DFT results

Calculations on CrSe2 (P-3m1) (-1.5% biaxial strain in the (0001) plane) with rev-vdW-DF2 yield a density of states within about 0.2 eV of the Fermi energy of 0.583 states/eV per atom, a Fermi-surface average of v_F of 3.564 10⁵ m/s, an electron spin polarization in an energy window around E_F of 73.31 %, a maximum site-projected spin moment of 2.438 μB, an energy relative to the unstrained structure of 3.442 meV atom⁻¹ and a ⟨σ_∥⟩ (tension positive) of -1.732 GPa. Calculations on ordered Sc₀.₅Ga₀.₅N (P3m1) with DFT-HSE06 yield a computed VBM–CBM gap of 3.3 eV. With DFT-HSE06, we obtain for MgScGaO₄ (R3m) (ε_biax = +3% in the (0001) plane) a computed VBM–CBM gap of 4.7 eV. With LDA (VWN), we obtain for Ag₇In₃ (P3m1) a density of states within about 0.2 eV of the Fermi energy of 0.335 states/eV per atom. Calculations on La2NiO4 (Fmmm) with DFT-PBE yield a maximum first-shell bond length around lanthanum of 2.800 Å. With PET-OMAD-S (machine-learned potential), we obtain for Li₃PS₂Se₂ (P4̄2m) (Cmm2 atomic arrangement with 57% mixed pairs) a θ_D from elastic constants of 238.5 K. Calculations on GeSnO2 (P4mm) with LDA+U yield a computed minimum direct band gap of 1.918 eV. Calculations on CuPt-ordered In₀.₅Ga₀.₅Sb (under 2 GPa pressure) with DFT (LDA) yield a volume per atom of 30 Å³/atom. With DFT-PBE, we obtain for TiNbC₂ (P4/mmm) a cell parameter a of 3.128 Å, a length of lattice vector c of 4.398 Å, a crystallographic density D_x of 6.359 g cm⁻³ and an average nearest-neighbour interatomic distance of 2.199 Å. With rev-vdW-DF2, we obtain for GeSb₂SeTe₃ (R3m) a volume per atom of 30 Å³/atom. With DFT-PBEsol, we obtain for ordered Ga₀.₇₅Al₀.₂₅As₀.₂₅P₀.₅Sb₀.₂₅ (Aem2) a crystallographic density D_x of 4.524 g cm⁻³, an average nearest-neighbour interatomic distance of 2.406 Å, a cell parameter a of 8.028 Å, a lattice parameter b of 8.012 Å and a length of lattice vector c of 11.29 Å. Calculations on VSnPtSe₆ (P3m1) with rev-vdW-DF2 yield a cell parameter a of 3.721 Å, a length of lattice vector c of 16.91 Å, a crystallographic density D_x of 6.870 g cm⁻³, an average nearest-neighbour interatomic distance of 2.596 Å, a shortest Pt nearest-neighbour distance of 2.520 Å and a maximum first-shell bond length around platinum of 2.527 Å. Calculations on a sheet of SnSSe with vdW-DF2 yield an ionization potential (IP) of 6.5 eV. With MACE-MPA-0+D3(BJ) (machine-learned potential), we obtain for ordered Ba₀.₅Ca₀.₅TiO₃ (I4mm) (remark: doubtful: it relaxed to a cell whose proportions differ from the given one's by over 8%) an E_f of -3.3 eV per atom. Calculations on ZnSiS₃ (R3c) with DFT-PBE yield an E_f of -0.4 eV per atom. With WC, we obtain for Sn2Ge2Se3Te (P4/mmm) a volume per atom of 25 Å³/atom.